DFT results

crystal, symmetry, case, method, result, expt.
wurtzite GeSi, -, "+3% biaxial strain in the (0001) plane, other dimensions held", LDA, lowest optical phonon at the zone centre (negative if imaginary) 67.65 cm⁻¹, -
hexagonal rubidium hydride (RbH), "P6_3/mmc, No. 194", -, MS2, lowest optical phonon at the zone centre (negative if imaginary) 55.34 cm⁻¹, -
fluorite-type Al2Cu, "Fm-3m, No. 225", -2% biaxial strain in the (001) plane, LDA, lowest optical phonon at the zone centre (negative if imaginary) 276.8 cm⁻¹, -
tetragonal AlInSb2, "P-4m2, No. 115", +0.8% uniaxial strain along [001], PET-MAD-S 1.6+D3(BJ) (machine-learned potential), lowest optical phonon at the zone centre (negative if imaginary) 46.15 cm⁻¹, -
hexagonal-diamond germanium, -, -2.25% uniaxial strain along [11-20], Tersoff (force field), lowest optical phonon at the zone centre (negative if imaginary) 111.6 cm⁻¹, -
hexagonal Cu2La, "P6/mmm, No. 191", -, PBEsol, lowest optical phonon at the zone centre (negative if imaginary) 120.6 cm⁻¹, -
monoclinic PtS2Se2Sn, "Pm, No. 6", -, PBE+D3(BJ), lowest optical phonon at the zone centre (negative if imaginary) 91.21 cm⁻¹, -
BaO, P4/nmm, -, PBE, lowest optical phonon at the zone centre (negative if imaginary) 114.5 cm⁻¹; mean electronic relative permittivity 4.505; long-wavelength refractive index (mean over directions) 2.122; birefringence (extraordinary less ordinary index) -0.189, "BaO (Fm-3m): electronic permittivity 3.9 (from n squared); BaO (cubic, Fm-3m): refractive index 1.9841 (single crystal, at 589 nm, 298 K)"
Ru2GeSi, P21, +0.75% uniaxial strain along [010], PBE, lowest optical phonon at the zone centre (negative if imaginary) 130.2 cm⁻¹, -
orthorhombic AlGaN2, "Pmn2_1, No. 31", -, PBEsol, lowest optical phonon at the zone centre (negative if imaginary) 156.5 cm⁻¹, -
TiSnS4, P-3m1, +1.6% biaxial strain in the (0001) plane, LDA, lowest optical phonon at the zone centre (negative if imaginary) 27.87 cm⁻¹, -
MoTaW2, P4/mmm, -, EAM (force field), lowest optical phonon at the zone centre (negative if imaginary) 125.3 cm⁻¹, -
hexagonal Ag6CTe, "P-6m2, No. 187", -, PET-OMAD-S (machine-learned potential), lowest optical phonon at the zone centre (negative if imaginary) -238.2 cm⁻¹, -
In2GaAsSb2, P3m1, +1% uniaxial strain along [1-100], PET-OMat-S (machine-learned potential), lowest optical phonon at the zone centre (negative if imaginary) 32.09 cm⁻¹, -
tetragonal Ni5Pd3, "I4/mmm, No. 139", -, MACE-MPA-0 (machine-learned potential), lowest optical phonon at the zone centre (negative if imaginary) 71.51 cm⁻¹, -
hexagonal GST147, -, +2.4% biaxial strain in the (0001) plane, r²SCAN+rVV10, lowest optical phonon at the zone centre (negative if imaginary) -39.83 cm⁻¹, -
PtSe4Sn, -, "freestanding sheet, -1.2% uniaxial strain in its plane, at right angles to a shortest lattice vector", PET-OMAD-S+D3(BJ) (machine-learned potential), lowest optical phonon at the zone centre (negative if imaginary) 74.79 cm⁻¹, -
orthorhombic perovskite barium titanium oxide, -, -, PBE, lowest optical phonon at the zone centre (negative if imaginary) -49.60 cm⁻¹; mean electronic relative permittivity 5.559; long-wavelength refractive index (mean over directions) 2.358, "refractive index 2.395 (orthorhombic, at 589 nm, least principal value); BaTiO3 (P4mm): electronic permittivity 5.8 (square of refractive index)"
WZ aluminium arsenide, -, -, PBEsol, lowest optical phonon at the zone centre (negative if imaginary) 66.90 cm⁻¹, -
tetragonal Ge2NaZn2, "I4/mmm, No. 139", +2% uniaxial strain along [001], PBEsol, lowest optical phonon at the zone centre (negative if imaginary) 55.54 cm⁻¹, -
trigonal Co2NiRh, "P3m1, No. 156", -, MACE-MPA-0 (machine-learned potential), lowest optical phonon at the zone centre (negative if imaginary) 100.7 cm⁻¹, -
orthorhombic AgMo, "Cmmm, No. 65", +2% uniaxial strain along [001], PET-OMAD-S (machine-learned potential), lowest optical phonon at the zone centre (negative if imaginary) 38.44 cm⁻¹, -
hexagonal Ge3Si, "P-6m2, No. 187", "+2% uniaxial strain along [0001], other dimensions held", GFN1-xTB (tight binding), lowest optical phonon at the zone centre (negative if imaginary) 45.08 cm⁻¹, -
cubic dicopper oxide (Cu2O), "Pn-3m, No. 224", "+1.5% uniaxial strain along [001], other dimensions held", LDA+U, lowest optical phonon at the zone centre (negative if imaginary) 58.05 cm⁻¹, -